Calculated properties

formula & case & method & remark & result \\
\hline
mixed H/Cl-terminated Ge(100)-(2×1), made from the one-H-per-dimer-atom surface by replacing 4.7 H per nm² with Cl & periodic surface cell, 1.28 nm² in area & r²SCAN+rVV10 & - & mean Bader charge of added Cl bonded to 1 Ge -0.53 e; mean Cl-Ge bond length for added Cl bonded to 1 Ge 2.160 Å \\
initially clean Nb(110) after adsorption of 1.1 Br atoms per nm² & periodic surface cell, 0.92 nm² in area & r²SCAN+rVV10 & - & mean Bader charge of added Br bonded to 4 Nb -0.66 e; mean Br-Nb bond length for added Br bonded to 4 Nb 2.869 Å \\
fluorinated anatase TiO2(101), with 5.2 terminal F and 5.2 bridging F per nm², after adsorbing 3.4 HF per nm² & 1.16 nm² cell & r²SCAN+rVV10 & a rebuilt layer, which a real surface needn't reach & mean Bader charge of added F bonded to 1 Ti -0.62 e; mean F-Ti bond length for added F bonded to 1 Ti 1.778 Å \\
Cl-covered GaN(10-10) at a coverage of 6.1 Cl atoms/nm², starting from the clean surface & periodic surface cell, 0.99 nm² in area & r²SCAN+rVV10 & a rebuilt layer, which a real surface needn't reach & mean Bader charge of added Cl bonded to 2 Ga -0.59 e; mean Cl-Ga bond length for added Cl bonded to 2 Ga 2.372 Å \\
initially bare 4H-SiC(11-20) slab + 11.2 Cl nm⁻² & periodic surface cell, 1.07 nm² in area & r²SCAN+rVV10 & a rebuilt layer, which a real surface needn't reach & mean Bader charge of added Cl bonded to 1 Si -0.77 e; mean Cl-Si bond length for added Cl bonded to 1 Si 2.044 Å \\
hydroxylated bixbyite Y2O3 (111) slab, 3.1 bridging OH per nm², 3.1 OH per nm² replaced by Br & periodic surface cell, 1.94 nm² in area & r²SCAN+rVV10 & - & mean Bader charge of added Br bonded to 3 Y -0.76 e; mean Br-Y bond length for added Br bonded to 3 Y 2.983 Å \\
diamond(100)-(2×1), with one H on each dimer atom, after replacing 1.0 H per nm² by F & periodic surface cell, 1.01 nm² in area & r²SCAN+rVV10 & - & mean Bader charge of added F bonded to 1 C -0.69 e; mean F-C bond length for added F bonded to 1 C 1.401 Å \\
initially bare SrO-terminated tetragonal SrTiO3(001) surface with 2 F in place of each of 5.0 O per nm² & periodic surface cell, 1.21 nm² in area & r²SCAN+rVV10 & a rebuilt layer, which a real surface needn't reach & mean Bader charge (added F bonded to 3 Sr and 1 Ti, with at least one of those over 0.6 Å above it) -0.83 e; mean F-Ti bond length (added F bonded to 3 Sr and 1 Ti, with at least one of those over 0.6 Å above it) 2.099 Å; mean F-Sr bond length (added F bonded to 3 Sr and 1 Ti, with at least one of those over 0.6 Å above it) 2.496 Å \\
initially bare rutile-phase GeO2(110) with O replaced by Cl (2 Cl per O) at an areal density of 5.6 O nm⁻² & periodic surface cell, 1.07 nm² in area & r²SCAN+rVV10 & a rebuilt layer, which a real surface needn't reach; sensitive to the slab's thickness & mean Bader charge of added Cl bonded to 1 Ge -0.50 e; mean Cl-Ge bond length for added Cl bonded to 1 Ge 2.116 Å \\
hydroxylated MgO(111), with 13.1 bridging OH per nm², after replacing 13.1 OH per nm² by F & 0.92 nm² cell & r²SCAN+rVV10 & - & mean Bader charge of added F bonded to 3 Mg -0.90 e; mean F-Mg bond length for added F bonded to 3 Mg 1.964 Å \\
initially bare Rh(100), after adsorbing 3.5 Br per nm² & 1.15 nm² cell & r²SCAN+rVV10 & its electronic state is in doubt & mean Bader charge of added Br bonded to 4 Rh -0.30 e; mean Br-Rh bond length for added Br bonded to 4 Rh 2.601 Å \\
HBr/Cu2O(111) (7.3 molecules nm⁻² adsorbed on the clean surface) & periodic surface cell, 1.24 nm² in area & r²SCAN+rVV10 & a rebuilt layer, which a real surface needn't reach & mean Bader charge of added H bonded to 1 O 0.61 e; mean H-O bond length for added H bonded to 1 O 0.975 Å \\